First-principles data

Ga<sub>2</sub>PBi (I-42d), (1 1 0) slab, 6.2 Å thick film | WC (remark: doubtful: it includes the strain energy of another functional's geometry) | surface energy 0.61 J m⁻²
PdAuAgIn (I-4m2), (1 0 0) slab, 10.4 Å thick film | rVV10 (remark: doubtful: it includes the strain energy of another functional's geometry) | surface energy 1.04 J m⁻²
LaPt<sub>2</sub>Zn<sub>4</sub> (P4<sub>2</sub>/mnm), (1 0 0) slab, 11.3 Å thick film | GGA-PBEsol | surface energy 1.63 J m⁻²
Zr<sub>2</sub>CoNi (P2<sub>1</sub>/m), (0 1 0) slab, 8.0 Å thick film | HSE (remark: doubtful: it includes the strain energy of another functional's geometry) | surface energy 2.01 J m⁻²
AcHO2 (P21/m), (100) surface, 4.3 Å film | HSE | surface energy 0.46 J m⁻²
TiNiSi (P-62m), (10-10) surface, 15.7 Å film | BEEF-vdW (remark: doubtful: it includes the strain energy of another functional's geometry) | surface energy 2.64 J m⁻²
dinickel silicide (Pmmn), (0 1 0) slab, 3.8 Å thick film | HSEsol (remark: doubtful: it includes the strain energy of another functional's geometry) | surface energy 2.41 J m⁻²
CuAsSe (Pnma), (100) surface, 17.4 Å film | vdW-DF2 (remark: doubtful: it includes the strain energy of another functional's geometry) | surface energy 0.34 J m⁻²
Ti<sub>3</sub>In (Pmmn), (0 0 1) slab, 10.5 Å thick film | MS-PBEl (remark: doubtful: it includes the strain energy of another functional's geometry) | surface energy 1.64 J m⁻²
silver(I) selenate (Fddd), (0 0 1) slab, 6.3 Å thick film | r²SCAN | surface energy 0.36 J m⁻²
Pt<sub>3</sub>Ni (Pmmm), (1 1 0) slab, 6.6 Å thick film | EAM (force field) | surface energy 2.26 J m⁻²
TiNb (P4/nmm), (1 1 0) slab, 6.9 Å thick film | PET-OMat-S (machine-learned potential) | surface energy 1.67 J m⁻²
In4AlN2As3 (R3m), (11-20) surface, 3.9 Å film | BLYP (remark: doubtful: it includes the strain energy of another functional's geometry) | surface energy 0.20 J m⁻²
Ta2Ni3 (P4/nmm), (100) surface, 4.7 Å film | PET-OMat-S (machine-learned potential) | surface energy 2.83 J m⁻²
HgCd<sub>2</sub> (I4/mmm), (0 0 1) slab, 8.7 Å thick film | r²SCAN | surface energy 0.66 J m⁻²
tetragonal ErIr2Si2 (I4/mmm), (100) face, 4.0 Å slab | GGA-PBEsol | surface energy 2.19 J m⁻²
Au4Ag3Al (P4/mmm), (110) surface, 10.5 Å film | GGA-PBEsol | surface energy 1.08 J m⁻²
Cs2K2CdP2 (R-3m), (11-20) surface, 11.5 Å film | r²SCAN | surface energy 0.26 J m⁻²
Y<sub>3</sub>GeTe<sub>2</sub> (C2/m), (0 1 0) slab, 12.7 Å thick film | PET-OMat-S (machine-learned potential) | surface energy 1.20 J m⁻²
NaAuSe<sub>2</sub> (P2<sub>1</sub>/c), (0 1 0) slab, 16.7 Å thick film | vdW-DF3-opt2 (remark: doubtful: it includes the strain energy of another functional's geometry) | surface energy 0.78 J m⁻²
Zn2In2O5 (R3m), (11-20) surface, 3.4 Å film | HSE | surface energy 0.77 J m⁻²
tungsten tetraboride (P6<sub>3</sub>/mmc), (10-10) slab, 10.2 Å thick film | HSE (remark: doubtful: it includes the strain energy of another functional's geometry) | surface energy 3.16 J m⁻²
GaAl<sub>2</sub>PAs<sub>2</sub> (Immm), (0 0 1) slab, 11.3 Å thick film | HSE (remark: doubtful: it includes the strain energy of another functional's geometry) | surface energy 0.61 J m⁻²
SrHN (I4mm), (110) surface, 10.6 Å film | rev-vdW-DF2 (remark: doubtful: it includes the strain energy of another functional's geometry) | surface energy 0.33 J m⁻²
ordered ScTe<sub>0.5</sub>Se<sub>0.5</sub> (R-3m), (10-10) slab, 11.4 Å thick film | r²SCAN | surface energy 0.89 J m⁻²
Pt<sub>3</sub>Cu<sub>4</sub> (I4/mmm), (0 0 1) slab, 12.1 Å thick film | GGA-PBEsol | surface energy 2.15 J m⁻²
TaAl6 (I4/mmm), (001) surface, 14.3 Å film | r²SCAN | surface energy 1.25 J m⁻²
orthorhombic perovskite lanthanum yttriate, (1 0 0) slab, 6.0 Å thick film | MACE-MPA-0 (machine-learned potential) | surface energy 0.93 J m⁻²
Tl<sub>2</sub>SeCl<sub>2</sub>Br<sub>4</sub> (I4/m), (1 0 1) slab, 17.4 Å thick film | GGA-PBEsol | surface energy 0.04 J m⁻²
Ag<sub>3</sub>Al<sub>7</sub> (C2/m), (1 1 0) slab, 8.7 Å thick film | PET-OMAD-S (machine-learned potential) | surface energy 0.99 J m⁻²
Sr<sub>2</sub>SbSnP (P2<sub>1</sub>/m), (0 1 0) slab, 13.2 Å thick film | r²SCAN | surface energy 0.62 J m⁻²
Mg<sub>6</sub>PtAg<sub>2</sub> (P-3m1), (10-10) slab, 4.1 Å thick film | r²SCAN | surface energy 1.01 J m⁻²